DFT results

- TiPdPb [F-43m, #216]: hybrid DFT (HSE06) lattice constant a 6.242 Å, mass per unit volume 9.872 g cm⁻³, average nearest-neighbor distance 2.703 Å